At the r²SCAN, from the optical spectrum level, Y<sub>2</sub>TlTe<sub>6</sub> (I4/mmm) (wavelength: 633, thickness: 10) shows a ħω_p (Drude) of 5.67 eV.

At the r²SCAN, from the optical spectrum level, PtLi<sub>2</sub>Si (F-43m) shows a ħω_p (Drude) of 7.73 eV.

At the r²SCAN, from the optical spectrum level, ZnCuS<sub>4</sub> (P2<sub>1</sub>/c) shows a ħω_p (Drude) of 3.11 eV.

At the r²SCAN+rVV10, from the optical spectrum level, umangite (Cu<sub>3</sub>Se<sub>2</sub>) shows a ħω_p (Drude) of 2.24 eV.

At the r²SCAN, from the optical spectrum level, Cd<sub>2</sub>MgSr (Fm-3m) shows a ħω_p (Drude) of 5.52 eV.

At the PBE, from the optical spectrum level, GeNbS<sub>2</sub> (P6<sub>3</sub>/mmc) (wavelength: 633, thickness: 10) shows a ħω_p (Drude) of 3.93 eV.

According to PBEsol, from the optical spectrum, Zn<sub>6</sub>PtGe (Fm-3m) (wavelength: 532, thickness: 10) has a ħω_p (Drude) of 7.30 eV.

According to PBEsol, from the optical spectrum, rhombohedral CuLaO<sub>3</sub> (wavelength: 633, thickness: 10) has a ħω_p (Drude) of 4.02 eV.